Relaxed structures from a DFT study of randomly placed Ge atoms on Rh sites in Rh (Fm-3m); 2.9 per 100 lattice sites

They can include metastable forms, forms that only their symmetry keeps from distorting, and reference structures, such as a clean host or a free molecule. Many lattices were held, and may come from another functional. Learned potentials proposed many of the starting structures, and made any amorphous part.

A periodic cell (6 Ge and 202 Rh atoms), relaxed in PBEsol with the lattice free:
208
Lattice="3.7742 -9.447 9.4493 3.7701 -7.5644 -11.3442 13.1975 5.6679 0.0044" pbc="T T T"
Rh 5.672 -7.557 -9.45
Rh 13.194 -3.779 -9.452
Rh 16.998 -3.786 -9.461
Rh 15.091 -1.902 -9.451
Rh 7.534 -5.652 -9.42
Rh 11.315 -5.668 -9.447
Rh 9.434 -3.775 -9.447
Rh 3.772 -7.566 -7.556
Rh 7.549 -7.56 -7.553
Rh 11.315 -7.564 -7.558
Rh 5.669 -5.673 -7.569
Rh 9.433 -5.667 -7.556
Rh 13.197 -5.674 -7.562
Rh 16.977 -5.688 -7.56
Rh 11.315 -3.775 -7.557
Rh 15.098 -3.798 -7.578
Rh 13.201 -1.897 -7.555
Rh 15.078 -0.009 -7.559
Rh 5.644 -9.458 -7.549
Rh 9.436 -9.458 -7.549
Rh 7.546 -3.767 -7.547
Rh 5.659 -11.353 -5.665
Rh 9.429 -11.342 -5.672
Rh 7.546 -9.451 -5.672
Rh 11.323 -9.45 -5.666
Rh 5.655 -7.571 -5.674
Rh 9.43 -7.561 -5.668
Rh 13.194 -7.561 -5.675
Rh 16.971 -7.568 -5.674
Rh 3.782 -5.686 -5.695
Rh 7.54 -5.667 -5.661
Rh 11.309 -5.671 -5.661
Rh 15.083 -5.676 -5.672
Rh 5.653 -3.783 -5.673
Rh 9.431 -3.782 -5.667
Rh 13.204 -3.781 -5.678
Rh 16.962 -3.79 -5.662
Rh 7.55 -1.899 -5.69
Rh 11.31 -1.893 -5.667
Rh 15.087 -1.885 -5.663
Rh 13.19 -0.003 -5.67
Rh 9.427 -13.225 -3.783
Rh 7.534 -11.337 -3.79
Rh 11.31 -11.336 -3.779
Rh 15.086 -11.335 -3.786
Rh 5.661 -9.462 -3.783
Rh 9.437 -9.457 -3.784
Rh 13.193 -9.453 -3.783
Rh 16.972 -9.456 -3.78
Rh 3.777 -7.563 -3.775
Rh 7.546 -7.568 -3.786
Rh 11.316 -7.561 -3.774
Rh 15.083 -7.567 -3.786
Rh 18.856 -7.573 -3.775
Rh 5.657 -5.674 -3.785
Rh 9.439 -5.669 -3.781
Rh 13.201 -5.671 -3.783
Rh 16.97 -5.68 -3.779
Rh 3.766 -3.817 -3.808
Rh 7.536 -3.785 -3.783
Rh 11.307 -3.787 -3.776
Rh 15.087 -3.783 -3.784
Rh 5.672 -1.893 -3.797
Rh 9.418 -1.895 -3.776
Rh 13.198 -1.9 -3.783
Rh 7.542 -0.005 -3.798
Rh 11.309 -0.009 -3.775
Ge 15.077 -0.01 -3.785
Rh 13.191 1.884 -3.776
Ge 3.777 -1.975 -2.006
Rh 9.408 -15.092 -1.894
Rh 7.535 -13.215 -1.892
Rh 11.318 -13.224 -1.891
Rh 15.096 -13.203 -1.889
Rh 5.657 -11.346 -1.891
Rh 9.425 -11.341 -1.893
Rh 13.198 -11.338 -1.891
Rh 16.976 -11.343 -1.89
Rh 7.547 -9.454 -1.892
Rh 18.861 -9.459 -1.886
Rh 11.313 -9.445 -1.884
Rh 15.083 -9.45 -1.895
Rh 5.665 -7.57 -1.892
Rh 9.424 -7.559 -1.892
Rh 13.199 -7.56 -1.888
Rh 16.972 -7.568 -1.889
Rh 3.77 -5.691 -1.9
Rh 7.545 -5.681 -1.892
Rh 11.313 -5.674 -1.89
Rh 15.086 -5.673 -1.891
Rh 1.879 -3.793 -1.879
Rh 5.654 -3.785 -1.885
Rh 9.417 -3.78 -1.887
Rh 13.196 -3.785 -1.89
Rh 16.974 -3.787 -1.888
Rh 7.525 -1.889 -1.882
Rh 11.314 -1.907 -1.893
Rh 15.076 -1.905 -1.884
Rh 5.657 0.006 -1.906
Rh 9.418 -0.01 -1.885
Rh 13.184 -0.015 -1.883
Rh 11.313 1.887 -1.887
Rh 13.212 3.774 -1.874
Rh 7.546 -15.117 0.001
Rh 9.424 -13.221 0
Rh 7.541 -11.336 0
Rh 11.314 -11.34 -0.002
Rh 15.083 -11.323 0.006
Rh 5.658 -9.455 -0.001
Rh 9.431 -9.454 -0.001
Rh 16.975 -9.453 0.002
Rh 13.203 -9.45 0.002
Rh 3.778 -7.566 -0.004
Rh 7.55 -7.571 -0.003
Rh 11.31 -7.555 -0.001
Rh 15.083 -7.561 -0.005
Rh 18.857 -7.567 0.008
Rh 5.672 -5.682 0.004
Rh 9.421 -5.661 -0.001
Rh 13.201 -5.671 0.001
Rh 16.973 -5.678 -0.004
Rh 3.767 -3.867 -0.005
Rh 7.526 -3.772 0
Rh 11.307 -3.784 0
Rh 15.085 -3.794 0.004
Rh 9.414 -1.889 0.003
Rh 13.191 -1.905 0.003
Rh 2.065 -1.822 0.001
Rh 5.468 -1.821 0.002
Rh 0.026 -0.01 0
Rh 7.515 -0.014 0.005
Rh 11.305 -0.001 0.012
Rh 15.066 -0.018 0.002
Ge 3.78 0.193 -0.004
Rh 5.687 1.924 0.006
Rh 9.416 1.89 0.001
Rh 13.201 1.891 0.005
Rh 11.323 3.779 0.002
Rh 7.546 -13.23 1.889
Rh 5.655 -11.335 1.883
Rh 9.425 -11.339 1.89
Rh 13.198 -11.335 1.892
Rh 7.547 -9.451 1.889
Rh 15.078 -9.452 1.882
Rh 11.313 -9.442 1.887
Rh 5.667 -7.568 1.894
Rh 9.427 -7.554 1.888
Rh 13.2 -7.558 1.89
Rh 16.963 -7.564 1.892
Rh 3.77 -5.69 1.893
Rh 7.543 -5.679 1.884
Rh 11.315 -5.669 1.891
Rh 15.089 -5.671 1.889
Rh 1.885 -3.788 1.877
Rh 5.655 -3.783 1.883
Rh 9.423 -3.777 1.888
Rh 13.2 -3.785 1.895
Rh 16.966 -3.779 1.89
Rh 7.514 -1.9 1.887
Rh 11.312 -1.894 1.897
Rh 15.084 -1.907 1.891
Rh 5.658 0.015 1.902
Rh 9.424 -0.006 1.889
Rh 13.193 -0.013 1.894
Ge 11.304 1.895 1.894
Ge 3.77 -1.972 2.004
Rh 7.545 -11.339 3.776
Rh 5.654 -9.454 3.777
Rh 9.433 -9.446 3.776
Rh 13.203 -9.446 3.783
Rh 3.776 -7.556 3.775
Rh 7.542 -7.556 3.771
Rh 11.318 -7.555 3.776
Rh 15.086 -7.562 3.773
Rh 18.854 -7.564 3.772
Rh 5.657 -5.669 3.781
Rh 9.43 -5.663 3.773
Rh 13.205 -5.67 3.786
Rh 16.963 -5.677 3.772
Rh 3.768 -3.81 3.805
Rh 7.541 -3.783 3.78
Rh 11.314 -3.773 3.777
Rh 15.089 -3.784 3.789
Rh 9.416 -1.889 3.779
Rh 13.199 -1.894 3.785
Rh 11.309 -0.005 3.788
Rh 15.082 -0.01 3.789
Rh 5.65 -11.352 5.656
Rh 7.548 -9.449 5.66
Rh 5.665 -7.56 5.666
Rh 9.432 -7.552 5.661
Rh 13.203 -7.559 5.676
Rh 3.776 -5.684 5.684
Rh 7.545 -5.655 5.656
Rh 11.315 -5.667 5.668
Rh 15.091 -5.661 5.684
Rh 9.429 -3.779 5.669
Rh 13.206 -3.786 5.671
Rh 16.975 -3.781 5.664
Rh 11.31 -1.899 5.673
Rh 15.082 -1.892 5.673
Rh 5.661 -9.442 7.547
Rh 7.549 -7.542 7.542
Rh 3.773 -7.554 7.557
Ge 11.313 -7.567 7.566
Rh 9.431 -5.658 7.557
Rh 13.197 -5.663 7.562
Rh 15.103 -3.765 7.562

A periodic cell (6 Ge and 202 Rh atoms), relaxed in PBEsol with the lattice free:
208
Lattice="3.7715 -7.5519 -11.3329 -11.3262 3.7783 -7.5606 7.5513 11.3362 -3.7804" pbc="T T T"
Rh -1.889 3.787 -20.786
Rh -0.005 5.676 -20.781
Rh -5.672 -1.878 -18.897
Rh -3.773 0.005 -18.893
Rh -1.886 1.898 -18.895
Rh -3.776 3.783 -18.894
Rh -0.004 3.781 -18.901
Rh -1.888 5.67 -18.9
Rh 1.876 5.677 -18.881
Rh -0.007 7.566 -18.895
Rh -5.67 -3.773 -17.004
Rh -7.557 -1.886 -17.007
Rh -3.782 -1.886 -17
Rh -5.665 0.007 -17.007
Rh -1.891 -0.003 -16.993
Rh 1.88 0.004 -16.993
Rh -3.766 1.894 -17.012
Rh -0.01 1.896 -17.006
Rh 3.778 1.894 -16.997
Rh -1.886 3.79 -17.004
Rh 1.884 3.781 -17.001
Rh 5.654 3.784 -17.001
Rh -3.782 5.666 -17.008
Rh -0.003 5.67 -17.013
Rh 3.775 5.677 -17.004
Rh -1.898 7.56 -17.013
Rh 1.884 7.564 -17.01
Rh -0.006 9.451 -17.013
Rh -3.779 -3.775 -15.115
Rh -0.01 -3.771 -15.102
Rh -5.668 -1.884 -15.119
Rh -1.893 -1.88 -15.104
Rh 1.883 -1.889 -15.111
Rh -7.559 0.004 -15.129
Rh -3.774 0.005 -15.123
Rh 0.004 0.005 -15.119
Rh 3.773 0.001 -15.109
Rh -5.662 1.889 -15.12
Rh -1.888 1.897 -15.111
Rh 1.885 1.898 -15.114
Rh 5.662 1.893 -15.11
Rh -3.779 3.788 -15.13
Rh -0.004 3.78 -15.115
Rh 3.776 3.784 -15.113
Rh 7.553 3.778 -15.114
Rh -1.883 5.671 -15.123
Rh 1.885 5.663 -15.126
Rh 5.666 5.671 -15.117
Rh -3.781 7.558 -15.123
Rh -0.006 7.552 -15.127
Rh 3.765 7.562 -15.111
Rh -1.888 9.45 -15.122
Rh 1.888 9.451 -15.14
Rh -1.889 11.364 -13.26
Rh -0.01 -5.663 -13.215
Rh -1.889 -3.773 -13.232
Rh 1.886 -3.772 -13.221
Rh -3.782 -1.883 -13.223
Rh 0.001 -1.889 -13.224
Rh 3.775 -1.88 -13.218
Rh -5.673 0.015 -13.246
Rh -1.889 -0.005 -13.228
Rh 1.881 0.004 -13.225
Rh 5.663 0.006 -13.221
Rh -7.546 1.891 -13.233
Rh -3.772 1.897 -13.233
Rh -0.004 1.895 -13.221
Rh 3.774 1.896 -13.224
Rh 7.548 1.893 -13.219
Rh -5.663 3.779 -13.232
Rh -1.893 3.776 -13.237
Rh 1.886 3.783 -13.226
Rh 5.669 3.776 -13.223
Rh 9.434 3.786 -13.225
Rh -3.777 5.667 -13.23
Rh 0.004 5.678 -13.224
Rh 3.774 5.671 -13.23
Rh 7.546 5.669 -13.224
Rh -5.661 7.554 -13.226
Rh -1.892 7.553 -13.237
Ge 1.862 7.562 -13.205
Rh 5.655 7.557 -13.226
Rh 0.005 9.449 -13.249
Rh -3.783 9.451 -13.243
Rh -9.439 1.912 -11.357
Ge -1.873 9.545 -11.427
Rh 1.877 -5.658 -11.335
Rh -0.002 -3.775 -11.329
Rh 3.779 -3.777 -11.337
Rh -1.892 -1.889 -11.334
Rh 1.886 -1.889 -11.335
Rh 5.666 -1.884 -11.333
Rh -7.554 0.001 -11.344
Ge -3.777 0.006 -11.339
Rh -0.002 0.002 -11.335
Rh 3.775 -0.003 -11.341
Rh -5.658 1.882 -11.334
Rh -1.883 1.892 -11.342
Rh 1.887 1.892 -11.333
Rh 5.654 1.896 -11.331
Rh -7.549 3.794 -11.342
Rh -3.781 3.776 -11.34
Rh 0.01 3.788 -11.334
Rh 3.77 3.789 -11.338
Rh 7.553 3.78 -11.329
Rh -5.662 5.671 -11.347
Rh -1.892 5.65 -11.347
Rh 1.879 5.663 -11.333
Rh 5.661 5.667 -11.337
Rh 9.43 5.676 -11.338
Rh -3.739 7.571 -11.328
Rh -0.057 7.574 -11.299
Rh 3.768 7.554 -11.328
Rh 7.539 7.567 -11.34
Rh -5.648 9.446 -11.333
Rh 1.867 9.444 -11.339
Rh 0.004 11.349 -11.339
Rh -3.777 11.355 -11.35
Rh -1.889 13.231 -11.338
Rh -0.003 -1.895 -9.452
Rh -5.672 -0.012 -9.455
Rh -7.551 1.899 -9.46
Rh 3.779 1.89 -9.455
Rh -9.438 3.782 -9.452
Rh 5.659 3.781 -9.451
Rh -5.647 7.559 -9.455
Rh -7.543 9.447 -9.45
Rh -3.734 9.43 -9.469
Rh 1.892 -3.775 -9.441
Rh -3.775 -1.888 -9.444
Rh 3.772 -1.883 -9.448
Rh -1.885 0.001 -9.444
Rh 1.887 -0.001 -9.448
Rh 5.659 0.002 -9.448
Rh -3.772 1.894 -9.449
Rh -0.007 1.89 -9.444
Rh -5.666 3.773 -9.447
Rh -1.89 3.781 -9.447
Rh 1.899 3.765 -9.434
Rh -7.542 5.671 -9.444
Rh -3.779 5.655 -9.444
Rh 0.004 5.658 -9.442
Rh 3.775 5.67 -9.445
Rh 7.546 5.673 -9.447
Ge -1.886 7.474 -9.371
Rh 1.88 7.565 -9.446
Rh 5.663 7.564 -9.444
Rh -0.035 9.437 -9.446
Rh 3.761 9.445 -9.447
Rh -1.885 11.342 -9.448
Rh 1.883 11.335 -9.439
Rh 0.001 13.236 -9.439
Rh -1.888 -1.891 -7.557
Rh 1.887 -1.883 -7.562
Rh -3.783 -0.007 -7.562
Rh 0 0.002 -7.552
Rh 3.778 0.001 -7.559
Ge -5.667 1.881 -7.559
Rh -1.894 1.89 -7.556
Rh 1.895 1.893 -7.563
Rh 5.659 1.893 -7.561
Rh -7.555 3.779 -7.559
Rh -3.775 3.782 -7.553
Rh -0.003 3.773 -7.554
Rh 3.781 3.783 -7.551
Rh -5.668 5.668 -7.564
Rh 1.888 5.663 -7.557
Rh 5.657 5.669 -7.564
Rh 3.772 7.556 -7.56
Rh 7.539 7.565 -7.567
Rh 5.659 9.45 -7.557
Rh -0.003 11.337 -7.559
Rh 3.778 11.333 -7.555
Rh 1.89 13.219 -7.564
Rh -1.883 5.651 -7.535
Rh 0 7.546 -7.543
Rh -3.78 7.556 -7.549
Rh 1.881 9.44 -7.549
Rh -1.887 9.462 -7.541
Rh 1.89 -3.773 -5.668
Rh 0.004 -1.884 -5.666
Rh -1.897 -0.008 -5.667
Rh 1.882 0.003 -5.673
Rh -3.777 1.884 -5.663
Ge 0.003 1.888 -5.663
Rh 3.775 1.893 -5.672
Rh -5.66 3.783 -5.67
Rh 1.89 3.784 -5.667
Rh -3.783 5.666 -5.67
Rh 0.005 5.662 -5.661
Rh 3.785 5.673 -5.665
Rh 1.896 7.556 -5.664
Rh 5.658 7.555 -5.669
Rh 7.551 9.444 -5.669
Rh 3.772 9.451 -5.675
Rh 5.663 11.337 -5.672
Rh -1.892 3.769 -5.649
Rh -0.005 0.006 -3.776
Rh -1.888 1.892 -3.772
Rh 1.9 1.889 -3.774
Rh 0.008 3.781 -3.77
Rh 3.782 3.784 -3.777
Rh 1.894 5.668 -3.776
Rh 3.777 7.559 -3.782
Rh 5.655 9.454 -3.782
Rh -0.005 1.892 -1.895
Rh 1.894 3.782 -1.888
Rh -0.003 0.001 -0.004

A periodic cell (6 Ge and 202 Rh atoms), relaxed in PBEsol with the lattice free:
208
Lattice="-0.0018 7.55 11.3334 -0.0022 -11.3245 7.5553 15.118 0.0008 -0.003" pbc="T T T"
Rh -0.001 -0.002 0
Rh 11.331 0 0
Ge 3.863 -1.891 1.805
Rh 7.567 -1.891 1.891
Rh 11.333 -1.887 1.887
Rh 15.107 -1.882 1.872
Rh 1.893 -0.023 1.894
Rh 5.685 0.001 1.884
Rh 9.447 0.002 1.886
Rh 13.227 0.002 1.888
Rh 1.896 -5.655 3.776
Rh 5.677 -5.655 3.777
Rh 9.445 -5.666 3.783
Rh 13.216 -5.661 3.78
Rh 3.782 -3.766 3.779
Rh 7.555 -3.786 3.779
Rh 11.337 -3.786 3.775
Rh 15.108 -3.791 3.778
Rh 5.677 -1.891 3.784
Rh 9.447 -1.887 3.777
Ge 13.217 -1.888 3.776
Rh 3.758 -0.041 3.755
Rh 7.557 0.01 3.777
Rh 11.338 0.011 3.777
Rh 15.107 0.017 3.782
Rh 1.898 1.881 3.774
Rh 5.672 1.875 3.777
Rh 9.443 1.894 3.775
Rh 13.213 1.891 3.779
Ge 1.811 -1.886 3.867
Rh 1.892 -7.551 5.685
Rh 9.439 -7.552 5.67
Rh 13.228 -7.55 5.671
Rh 5.67 -7.549 5.665
Rh -0.001 -5.657 5.674
Rh 3.783 -5.659 5.678
Rh 7.553 -5.658 5.674
Rh 11.336 -5.66 5.675
Rh 1.883 -3.781 5.681
Rh 5.67 -3.772 5.669
Rh 9.451 -3.778 5.665
Rh 13.224 -3.764 5.672
Rh 3.787 -1.891 5.677
Rh 7.565 -1.888 5.669
Rh 11.328 -1.886 5.667
Rh 15.099 -1.886 5.696
Rh 1.883 0.004 5.682
Rh 5.665 -0.003 5.665
Rh 9.449 0.004 5.666
Rh 13.224 0.001 5.667
Rh 3.782 1.884 5.669
Rh 7.556 1.884 5.671
Rh 11.333 1.889 5.673
Rh 15.115 1.89 5.668
Rh 1.887 3.773 5.665
Rh 5.667 3.776 5.666
Rh 13.226 3.774 5.667
Rh 1.885 -9.449 7.549
Rh 13.221 -9.434 7.55
Rh 3.779 -7.549 7.547
Rh 7.562 -7.549 7.547
Rh 5.671 1.888 7.548
Rh 3.783 3.774 7.549
Rh 7.558 3.778 7.548
Rh 5.673 -9.438 7.558
Rh 9.449 -9.438 7.552
Rh 11.33 -7.549 7.551
Rh 15.114 -7.549 7.551
Rh 1.886 -5.661 7.572
Rh 5.673 -5.664 7.551
Rh 9.446 -5.662 7.557
Rh 13.221 -5.662 7.555
Rh -0.003 -3.774 7.563
Rh 3.783 -3.779 7.562
Rh 7.562 -3.779 7.559
Rh 11.325 -3.776 7.557
Rh 1.897 -1.879 7.563
Rh 5.673 -1.888 7.559
Rh 9.436 -1.887 7.557
Rh 13.213 -1.891 7.567
Rh 3.781 0.009 7.562
Rh 7.562 0.001 7.558
Rh 11.332 0.001 7.556
Rh 15.109 0.005 7.559
Rh 1.883 1.891 7.562
Rh 9.447 1.892 7.551
Rh 13.228 1.896 7.557
Rh -0.002 3.78 7.553
Rh 11.338 3.783 7.553
Rh 3.777 -9.446 9.438
Rh 7.559 -9.43 9.431
Rh 11.336 -9.436 9.43
Rh 15.112 -9.439 9.435
Rh 1.889 -7.552 9.439
Rh 5.665 -7.556 9.44
Rh 9.441 -7.552 9.442
Rh 13.231 -7.553 9.436
Rh -0.004 -5.667 9.449
Rh 3.785 -5.668 9.448
Rh 7.552 -5.664 9.445
Rh 11.335 -5.668 9.445
Rh 1.887 -3.782 9.445
Rh 5.668 -3.777 9.443
Rh 9.446 -3.776 9.448
Rh 13.224 -3.782 9.435
Rh 3.777 -1.889 9.439
Rh 7.552 -1.889 9.436
Rh 11.338 -1.889 9.439
Rh 15.113 -1.888 9.441
Rh 1.894 0.012 9.441
Rh 5.671 0.004 9.441
Rh 9.439 0.002 9.438
Rh 13.224 0.009 9.444
Rh -0.003 1.893 9.449
Rh 3.787 1.885 9.437
Rh 7.556 1.892 9.442
Rh 11.331 1.889 9.441
Rh 1.886 3.762 9.443
Rh 5.673 3.772 9.44
Rh 9.45 3.772 9.439
Rh 13.225 3.771 9.437
Rh 3.773 5.661 9.44
Rh 7.572 5.662 9.431
Rh 11.342 5.663 9.449
Rh 15.112 5.665 9.437
Rh 3.776 -7.568 11.331
Rh 7.551 -7.562 11.333
Rh 11.341 -7.556 11.331
Rh 15.112 -7.558 11.328
Ge 1.89 -5.658 11.346
Rh 5.665 -5.668 11.332
Rh 9.443 -5.669 11.327
Rh 13.227 -5.661 11.33
Rh 3.786 -3.77 11.331
Rh 7.553 -3.77 11.33
Rh 11.335 -3.775 11.332
Rh 15.11 -3.774 11.33
Rh 1.886 -1.886 11.328
Rh 5.679 -1.88 11.323
Rh 9.448 -1.891 11.328
Rh 13.215 -1.881 11.33
Rh 0.001 -0.002 11.325
Rh 3.778 0.003 11.331
Rh 7.557 -0.003 11.327
Rh 11.335 -0.003 11.327
Rh 1.885 1.899 11.334
Rh 5.668 1.886 11.333
Rh 9.45 1.888 11.327
Rh 13.226 1.888 11.327
Rh 0.004 3.775 11.34
Rh 3.788 3.765 11.315
Rh 7.558 3.774 11.326
Rh 11.332 3.775 11.331
Rh 1.89 5.666 11.314
Rh 5.689 5.663 11.308
Rh 9.439 5.664 11.32
Rh 13.223 5.666 11.32
Rh 9.446 -7.547 13.218
Rh 3.777 -5.66 13.217
Rh 7.559 -5.658 13.211
Rh 11.335 -5.659 13.22
Rh 15.108 -5.662 13.22
Rh 1.89 -3.778 13.218
Rh 5.665 -3.774 13.22
Rh 9.441 -3.779 13.218
Rh 13.228 -3.776 13.221
Rh 3.782 -1.883 13.218
Rh 7.556 -1.884 13.225
Rh 11.331 -1.885 13.221
Rh 15.111 -1.888 13.211
Rh 1.884 0.003 13.223
Rh 5.664 0.007 13.218
Rh 9.443 0.001 13.22
Ge 13.242 0.016 13.221
Rh 0.001 1.889 13.221
Rh 3.773 1.897 13.223
Rh 7.567 1.88 13.213
Rh 11.331 1.886 13.214
Rh 5.678 3.77 13.213
Rh 9.441 3.778 13.217
Rh 13.227 3.771 13.215
Rh 1.922 3.847 13.251
Rh 1.887 -5.664 15.112
Rh 5.68 -5.667 15.117
Rh 9.445 -5.66 15.11
Rh 13.219 -5.665 15.123
Rh 3.782 -3.775 15.108
Rh 7.554 -3.775 15.105
Rh 11.335 -3.772 15.109
Rh 15.11 -3.769 15.105
Ge 1.885 -1.89 15.094
Rh 5.665 -1.882 15.103
Rh 9.446 -1.885 15.109
Rh 13.228 -1.882 15.101
Rh 0.003 0.01 15.128
Rh 3.774 0.015 15.116
Rh 7.555 0.011 15.111
Rh 11.336 0.006 15.115
Rh 1.885 -3.762 16.994
Rh 5.669 -3.774 16.995
Rh 9.449 -3.768 16.991
Rh 13.223 -3.771 17.004
Rh 3.78 -1.882 16.985
Rh 7.55 -1.89 16.995
Rh 11.334 -1.886 16.994
Rh 15.11 -1.888 16.996
Rh 3.783 -3.769 18.872
Rh 7.558 -3.773 18.881
